First-principles data

DFT-r2SCAN gives a Ga atom (neighbours O at 1.86, 1.87 and 1.90 Å; H at 1.55 Å; nearest metal Zn at 2.96 Å; 1.55 Å from the defect) at an O vacancy holding one H (charge +1; as H on metal; the missing O was bonded to 1 In and 3 Ga; nearest metals Ga at 1.9 Å, Ga at 2.1 Å, Ga at 2.5 Å, In at 2.5 Å and Ga at 3.2 Å) in a-InGaZnO (In:Ga:Zn = 1:4:1) (remark: such values missed their lab check; a learned potential made the glass; the sign means little, as η is near 1) a quadrupole coupling C_Q of ⁷¹Ga of 26.3 MHz and a field-gradient asymmetry η of 0.91.

DFT-r2SCAN predicts that a Ga atom (bonded to 5 O; to 4 O without the defect; 3.45 Å from the defect) at interstitial H (charge -1; as H on metal; nearest metals Ga at 1.6 Å, In at 2.1 Å, In at 2.6 Å, In at 3.2 Å and In at 3.5 Å) in amorphous In-Ga mixed oxide with a molar In-to-Ga ratio of 2:1 (remark: such values missed their lab check; a learned potential made the glass; usually not the lowest form at this charge) has a quadrupole coupling C_Q of ⁷¹Ga of -8.7 MHz and a field-gradient asymmetry η of 0.86.